DFT results

cesium gadolinium platinum boride CsGdPt₆B₂ [P6/mmm, #191]; r2SCAN; volume 22 Å³/atom
manganese vanadium oxide MnV₄O₅ [C2/m, #12]; r2SCAN+U; volume 10 Å³/atom
rubidium silver iron chloride Rb₂AgFeCl₆ [P3̄m1, #164]; r2SCAN+U+rVV10; calculated least direct gap 1.38 eV
FeVSbO₆ [P4₂nm, #102]; r2SCAN; calculated least direct gap 1.00 eV
layered LiVO₂; r2SCANh; calculated least direct gap 2.20 eV; density 4.22 g/cm³ [expt.: density = 4.4 g/cm³]
scandium osmium antimonide Sc₅OsSb₃ [P6₃/mcm, #193]; r2SCAN; magnetic moment 0.2 μB/atom
sulfur dioxide [Aea2, #41]; r2SCAN+D4; magnetic moment 0.0 μB/atom
tantalum vanadium oxide Ta₁₀V₂O₇ [Amm2, #38]; PBE; calculated band gap 0.0 eV
sodium lanthanum oxide [I4₁/amd, #141]; r2SCAN+rVV10; calculated gap's slope with the logarithm of the volume -8.21 eV; gap's slope with pressure 107.6 meV per GPa; calculated least direct gap's slope with the logarithm of the volume -8.21 eV
yttrium cobalt carbide YCoC [P4₂/mmc, #131], NM calculation; r2SCAN; volume 15 Å³/atom
Cs₄AuSbCl₁₀ [Cmmm, #65]; r2SCAN+rVV10; formation energy -1.6 eV/atom
thallium manganese aluminum oxide TlMn₃AlO₈ [Cm, #8]; r2SCAN+rVV10; magnetic moment 0.0 μB/atom
thallium copper molybdenum fluoride Tl₂CuMoF₆ [Fm3̄m, #225]; r2SCAN+U; volume 16 Å³/atom
V₄Mo₂Ge₃C₃ [P6̄m2, #187]; r2SCAN; volume 12 Å³/atom
NaSO3F·H2O [Cc]; r2SCAN+rVV10; magnetic moment 0.0 μB/atom
intermetallic Er₂Au₂In [P4/mbm, #127]; r2SCAN; formation energy -0.9 eV/atom